ordered SnPbS0.5SeTe0.5 in #25
functional: r²SCAN
avg. distance from Sn to its 6 NNs: 3.125 Å

SnHf3Zn4O12 in #2
functional: r²SCAN
avg. distance from Sn to its 6 NNs: 2.070 Å

ordered SnPbS1.5Se0.5 in #47
functional: r²SCAN
avg. distance from Sn to its 6 NNs: 2.975 Å

ordered Sn0.5Ge0.5PbSe4 in #10
functional: rVV10
avg. distance from Sn to its 6 NNs: 2.959 Å
avg. distance from Pb to its 6 NNs: 3.038 Å